## Ag6BiF12 (space group P-1, no. 2)
r²SCAN results
elastic stiffness C44: 8.4 GPa
elastic stiffness C55: 9.0 GPa
elastic stiffness C66: 13.3 GPa
elastic stiffness C14: -2.6 GPa
elastic stiffness C15: 3.9 GPa
elastic stiffness C16: 2.0 GPa

## CoRh5Sc6 (space group Cmmm, no. 65)
r²SCAN results
elastic stiffness C11: 225 GPa
elastic stiffness C12: 104 GPa
elastic stiffness C13: 93.7 GPa
elastic stiffness C22: 224 GPa
elastic stiffness C23: 93.8 GPa
elastic stiffness C33: 236 GPa

## TiMnGa2 (space group P4/mmm)
r²SCAN results
elastic stiffness C11: 174 GPa
elastic stiffness C12: 60.9 GPa
elastic stiffness C13: 71.5 GPa
elastic stiffness C33: 190 GPa
elastic stiffness C44: 96.9 GPa
elastic stiffness C66: 72.1 GPa

## Ba3SrS4 (space group P4/mmm)
r²SCAN+rVV10 results
elastic stiffness C11: 83.1 GPa
elastic stiffness C12: 43.4 GPa
elastic stiffness C13: 17.3 GPa
elastic stiffness C33: 110 GPa
elastic stiffness C44: 20.0 GPa
elastic stiffness C66: 45.9 GPa

## BaYAuTe3 (space group P21/m)
r²SCAN+rVV10 results
elastic stiffness C44: 14.4 GPa
elastic stiffness C55: 14.5 GPa
elastic stiffness C66: 34.8 GPa
elastic stiffness C15: -4.6 GPa
elastic stiffness C25: -2.2 GPa
elastic stiffness C35: 1.4 GPa

## monoclinic copper difluoride
r²SCAN results
elastic stiffness C44: 77.1 GPa
elastic stiffness C55: 32.1 GPa
elastic stiffness C66: 32.3 GPa
elastic stiffness C15: -14.1 GPa
elastic stiffness C25: -3.9 GPa
elastic stiffness C35: -26.9 GPa

## AlIn2Pt3Zr3 (space group Amm2, no. 38)
r²SCAN results
elastic stiffness C11: 190 GPa
elastic stiffness C12: 110 GPa
elastic stiffness C13: 127 GPa
elastic stiffness C22: 254 GPa
elastic stiffness C23: 98.7 GPa
elastic stiffness C33: 248 GPa

## Bi2F4O (space group C2/c, no. 15)
r²SCAN results
elastic stiffness C11: 83.6 GPa
elastic stiffness C12: 28.6 GPa
elastic stiffness C13: 25.3 GPa
elastic stiffness C22: 95.0 GPa
elastic stiffness C23: 51.4 GPa
elastic stiffness C33: 99.7 GPa

## CoMnP (space group Pnma, no. 62)
r²SCAN results
elastic stiffness C44: 131 GPa
elastic stiffness C55: 121 GPa
elastic stiffness C66: 116 GPa

## Sr2Au3Zn4In (space group P-4m2)
r²SCAN results
elastic stiffness C11: 91.0 GPa
elastic stiffness C12: 45.4 GPa
elastic stiffness C13: 62.6 GPa
elastic stiffness C33: 103 GPa
elastic stiffness C44: 25.5 GPa
elastic stiffness C66: 16.3 GPa

## O3SrV (space group I4/mcm, no. 140)
r²SCAN+U results
elastic stiffness C11: 332 GPa
elastic stiffness C12: 118 GPa
elastic stiffness C13: 115 GPa
elastic stiffness C33: 239 GPa
elastic stiffness C44: 95.6 GPa
elastic stiffness C66: 107 GPa

## DyRhSn (space group P-62m, no. 189)
r²SCAN results
elastic stiffness C11: 184 GPa
elastic stiffness C12: 83.4 GPa
elastic stiffness C13: 99.1 GPa
elastic stiffness C33: 139 GPa
elastic stiffness C44: 55.1 GPa